Calculated properties

Q: What does r2SCAN+rVV10 give for NaAgSnI4 (Imma)?
A: The formation energy from the elements is -0.70 eV per atom.

Task: estimate the r²SCAN result for CaYGa2 intermetallic (Fm-3m, no. 225).
Answer: formation energy from the elements -0.55 eV per atom

Q: What does r²SCAN give for BaPdPtSn2 intermetallic (I-4m2, no. 119)?
A: The formation energy from the elements is -0.76 eV per atom.

Q: What does r²SCAN give for Sc2MnFe3 (P63/mmc)?
A: The formation energy from the elements is -0.09 eV per atom.

Task: estimate the r²SCAN result for Ru2GaAl intermetallic (P4/mmm, no. 123).
Answer: formation energy from the elements -0.52 eV per atom

Task: estimate the r²SCAN result for NaBi3O4I2 (Amm2, no. 38).
Answer: formation energy from the elements -1.31 eV per atom

Q: What does r²SCAN give for Mg14CrSn intermetallic (Amm2, no. 38)?
A: The formation energy from the elements is 0.01 eV per atom.

Task: estimate the r²SCAN result for lithium ruthenium oxide (LiRuO2) (Pnnm, no. 58).
Answer: formation energy from the elements -1.42 eV per atom

Q: What does r²SCAN give for RbNa2(CO3)2 (C2/m)?
A: The formation energy from the elements is -1.67 eV per atom.

Q: What does r2SCAN+rVV10 give for potassium sodium protactinium chloride (KNaPaCl6) (P-31c, no. 163)?
A: The formation energy from the elements is -2.28 eV per atom.

Task: estimate the r²SCAN result for zirconium rhodium copper silicide (ZrRhCuSi2) (I-4m2, no. 119).
Answer: formation energy from the elements -0.78 eV per atom

Task: estimate the r²SCAN result for sodium cadmium germanide (NaCdGe) (Imm2, no. 44).
Answer: formation energy from the elements -0.14 eV per atom

Task: estimate the r2SCAN+rVV10 result for radium europium bromide (RaEuBr4) (C2/c, no. 15).
Answer: formation energy from the elements -2.37 eV per atom

Q: What does r²SCAN give for scandium sulfide (Sc4S) (R-3m, no. 166)?
A: The formation energy from the elements is -0.79 eV per atom.

Task: estimate the r²SCAN result for Ba3Au2 intermetallic (R-3c, no. 167).
Answer: formation energy from the elements -0.65 eV per atom

Task: estimate the r²SCAN result for Mg2IrPt (P4/mmm).
Answer: formation energy from the elements -0.62 eV per atom

Q: What does r²SCAN give for VCrNi6 intermetallic (Amm2, no. 38)?
A: The formation energy from the elements is -0.04 eV per atom.

Q: What does r²SCAN give for CaAgZnGa2 intermetallic (I-4m2, no. 119)?
A: The formation energy from the elements is -0.35 eV per atom.

Q: What does r²SCAN give for Sr2Mg3Ga2 intermetallic (C2/m, no. 12)?
A: The formation energy from the elements is -0.28 eV per atom.

Task: estimate the r²SCAN result for Sr2Au3ZnGe4 (P-4m2).
Answer: formation energy from the elements -0.50 eV per atom

Q: What does r²SCAN give for yttrium gallium silicide (Y4Ga2Si5) (P2/m, no. 10)?
A: The formation energy from the elements is -0.71 eV per atom.

Task: estimate the r2SCAN+rVV10 result for Ba2PtUS6 (I4/m).
Answer: formation energy from the elements -1.62 eV per atom

Task: estimate the r2SCAN+rVV10 result for manganese zirconium selenide (MnZrSe4) (C2/m, no. 12).
Answer: formation energy from the elements -1.06 eV per atom

Q: What does r²SCAN give for EuPtGe (P213)?
A: The formation energy from the elements is -1.02 eV per atom.

Q: What does r²SCAN give for Ti5GaTe2 (I4/mcm)?
A: The formation energy from the elements is -0.60 eV per atom.

Task: estimate the r²SCAN result for Mg2Pd3Hg intermetallic (Cmmm, no. 65).
Answer: formation energy from the elements -0.58 eV per atom

Q: What does r²SCAN give for Pt5Zn2Al intermetallic (Pbam, no. 55)?
A: The formation energy from the elements is -0.67 eV per atom.

Task: estimate the r2SCAN+rVV10 result for potassium praseodymium dysprosium telluride (K3Pr2DyTe6) (C2/m, no. 12).
Answer: formation energy from the elements -1.67 eV per atom

Q: What does r2SCAN+U give for cesium lead vanadium fluoride (Cs2PbV3F12) (C2/m, no. 12)?
A: The formation energy from the elements is -3.09 eV per atom.

Task: estimate the r²SCAN result for Na3Li2AlSi2O8 (Cmce).
Answer: formation energy from the elements -2.69 eV per atom

Task: estimate the r²SCAN result for cesium copper fluoride (CsCu2F4) (I4_1/a, no. 88).
Answer: formation energy from the elements -1.99 eV per atom

Q: What does r²SCAN give for WCo2Ir intermetallic (Ama2, no. 40)?
A: The formation energy from the elements is -0.07 eV per atom.